Calculations on monoclinic Zn2Pb5S5Se2 (space group Cm, No. 8) with SevenNet-l3i5 (machine-learned potential) yield a shear modulus (VRH average) of 12.30 GPa, a Hill-averaged Young's modulus of 32.17 GPa, a VRH Poisson's ratio of 0.308, a longitudinal acoustic velocity (polycrystalline average) of 2.639 km/s, an aggregate shear-wave velocity V_S of 1.391 km/s and a Debye temperature (elastic) of 153.0 K.

With MACE-MPA-0 (machine-learned potential), we obtain for monoclinic HfMoW2O10 (space group Cm, No. 8) a shear modulus (VRH average) of 64.90 GPa, a Hill-averaged Young's modulus of 172.3 GPa, a VRH Poisson's ratio of 0.328, a longitudinal acoustic velocity (polycrystalline average) of 6.225 km/s, an aggregate shear-wave velocity V_S of 3.151 km/s and a Debye temperature (elastic) of 430.7 K.

With rev-vdW-DF2, we obtain for monoclinic HfSeS4 (space group P2/m, No. 10) a shear modulus (VRH average) of 24.65 GPa, a Hill-averaged Young's modulus of 60.41 GPa and a VRH Poisson's ratio of 0.225.

Calculations on tetragonal Li2YbErF8 (space group I-4, No. 82) with SevenNet-0 (machine-learned potential) yield a shear modulus (VRH average) of 26.05 GPa, a Hill-averaged Young's modulus of 70.60 GPa, an elastic stiffness coefficient c11 of 116.1 GPa, an elastic stiffness coefficient c12 of 63.53 GPa, an elastic stiffness coefficient c13 of 64.65 GPa and an elastic stiffness coefficient c33 of 113.3 GPa.

With PET-OMat-S (machine-learned potential), we obtain for Nb5Ni (space group P4/mmm) a shear modulus (VRH average) of 22.56 GPa, a Hill-averaged Young's modulus of 64.89 GPa, an elastic stiffness coefficient c11 of 219.2 GPa, an elastic stiffness coefficient c12 of 169.1 GPa, an elastic stiffness coefficient c13 of 141.8 GPa and an elastic stiffness coefficient c33 of 235.5 GPa.

With SevenNet-l3i5 (machine-learned potential), we obtain for hexagonal Na3Sc3Ga2N6 (space group P-6, No. 174) a shear modulus (VRH average) of 43.25 GPa, a Hill-averaged Young's modulus of 109.9 GPa, an elastic stiffness coefficient c11 of 111.3 GPa, an elastic stiffness coefficient c12 of 40.21 GPa, an elastic stiffness coefficient c13 of 62.44 GPa and an elastic stiffness coefficient c33 of 215.8 GPa.

With SevenNet-0+D3(BJ) (machine-learned potential), we obtain for monoclinic C6H6N2O4Se (space group Cc, No. 9) a shear modulus (VRH average) of 6.77 GPa, a Hill-averaged Young's modulus of 17.63 GPa and a VRH Poisson's ratio of 0.301.

Calculations on tetragonal Lu2CrAlO6 (space group P4/mmm, No. 123) with CHGNet 0.3.0 (machine-learned potential) (remark: not the ground state) yield a shear modulus (VRH average) of 74.96 GPa, a Hill-averaged Young's modulus of 199.3 GPa, an elastic stiffness coefficient c11 of 328.6 GPa, an elastic stiffness coefficient c12 of 161.3 GPa, an elastic stiffness coefficient c13 of 110.8 GPa and an elastic stiffness coefficient c33 of 335.4 GPa.

With r2SCAN, we obtain for GaO (space group P41212) a shear modulus (VRH average) of 37.60 GPa, a Hill-averaged Young's modulus of 100.6 GPa, an elastic stiffness coefficient c11 of 117.0 GPa, an elastic stiffness coefficient c12 of 90.91 GPa and an elastic stiffness coefficient c13 of 81.83 GPa.

Calculations on rhombohedral MgSnF6 (magnesium hexafluorostannate) (space group R-3, No. 148) with PBEsol+D3 (remark: doubtful: it relaxed to a cell whose proportions differ from the given one's by over 8%) yield a shear modulus (VRH average) of 34.26 GPa, a Hill-averaged Young's modulus of 83.02 GPa, an elastic stiffness coefficient c11 of 81.12 GPa, an elastic stiffness coefficient c12 of 11.56 GPa and an elastic stiffness coefficient c13 of 41.17 GPa.

With PET-OMat-S (machine-learned potential), we obtain for orthorhombic Cu6MgGe (space group Cmmm, No. 65) (Cmmm order) a shear modulus (VRH average) of 28.01 GPa, a Hill-averaged Young's modulus of 77.43 GPa, a highest Γ-point phonon frequency of the simulation cell of 301.6 cm^-1, a total energy with respect to the P4/mmm-ordered phase of 5.066 meV/atom, a VRH Poisson's ratio of 0.383 and a longitudinal acoustic velocity (polycrystalline average) of 4.388 km/s.

With PET-OMat-S (machine-learned potential), we obtain for rhombohedral Ti3NbCo4 (space group R-3m, No. 166) a shear modulus (VRH average) of 37.88 GPa, a Hill-averaged Young's modulus of 105.7 GPa, an elastic stiffness coefficient c11 of 236.8 GPa, an elastic stiffness coefficient c12 of 138.0 GPa, an elastic stiffness coefficient c13 of 139.4 GPa and an elastic stiffness coefficient c33 of 210.8 GPa.

Calculations on orthorhombic Eu2Pd2Al (space group Fdd2, No. 43) with PET-OMat-S (machine-learned potential) yield a shear modulus (VRH average) of 23.51 GPa, a Hill-averaged Young's modulus of 62.15 GPa, a VRH Poisson's ratio of 0.322, a longitudinal acoustic velocity (polycrystalline average) of 3.398 km/s, an aggregate shear-wave velocity V_S of 1.742 km/s and a Debye temperature (elastic) of 203.3 K.

Calculations on cubic Pb2Ta2O7 (lead pyrotantalate) (space group Fd-3m, No. 227) (on the lattice of Ca2Ta2O7) with PBEsol yield a shear modulus (VRH average) of 93.79 GPa, a Hill-averaged Young's modulus of 246.7 GPa, an elastic stiffness coefficient c11 of 320.5 GPa, an elastic stiffness coefficient c12 of 173.8 GPa and an elastic stiffness coefficient c44 of 110.6 GPa.

With r2SCAN, we obtain for orthorhombic Ba3CaO4 (space group Cmmm, No. 65) a shear modulus (VRH average) of 41.04 GPa, a Hill-averaged Young's modulus of 105.5 GPa, a VRH Poisson's ratio of 0.285, a longitudinal acoustic velocity (polycrystalline average) of 4.978 km/s and an aggregate shear-wave velocity V_S of 2.729 km/s.

With SevenNet-l3i5 (machine-learned potential), we obtain for HfCo3 (space group Pm-3m) a shear modulus (VRH average) of 37.68 GPa, a Hill-averaged Young's modulus of 105.6 GPa, an elastic stiffness coefficient c11 of 208.7 GPa, an elastic stiffness coefficient c12 of 161.5 GPa, an elastic stiffness coefficient c44 of 51.63 GPa and a VRH Poisson's ratio of 0.401.